DFT results

Crystal	Symmetry	Functional	Result
Cs2AcN3Te2	P-3m1	r2SCAN+rVV10	atomic volume 36.5 Å3/atom
Hg3Na2S4	P-1	r2SCAN+rVV10	density ρ 5.76 g cm⁻³; E_compound − E_competing phases 47 meV/atom; cohesive energy (E_coh) 2.44 eV/atom